Calculated properties

Calculations on LaMn2GeSi (I4mm) with PET-OMat-S (machine-learned potential) yield a c44 of 81.52 GPa, a ν_H of 0.256, a polycrystalline longitudinal elastic wave velocity v_l of 5.221 km s⁻¹, a transverse acoustic velocity v_T in polycrystalline form of 2.990 km s⁻¹ and a θ_D from elastic constants of 380.2 K.
Calculations on Sn₄Cu₂Ag (R3̄m, No. 166) with PET-OMat-S (machine-learned potential) yield a c44 of 22.73 GPa, a ν_H of 0.365, a polycrystalline longitudinal elastic wave velocity v_l of 3.313 km s⁻¹, a transverse acoustic velocity v_T in polycrystalline form of 1.528 km s⁻¹ and a θ_D from elastic constants of 182.8 K.
With EAM (force field), we obtain for Pd5Cu4 (I4/mmm) a c44 of 69.45 GPa, a ν_H of 0.378, a polycrystalline longitudinal elastic wave velocity v_l of 4.486 km s⁻¹, a transverse acoustic velocity v_T in polycrystalline form of 1.988 km s⁻¹ and a θ_D from elastic constants of 279.7 K.
Calculations on AlTi₄C₂Te (P6̄m2, No. 187) with PET-OMAD-S (machine-learned potential) yield a c44 of 100.0 GPa, a ν_H of 0.231, a polycrystalline longitudinal elastic wave velocity v_l of 6.823 km s⁻¹, a transverse acoustic velocity v_T in polycrystalline form of 4.036 km s⁻¹ and a θ_D from elastic constants of 549.2 K.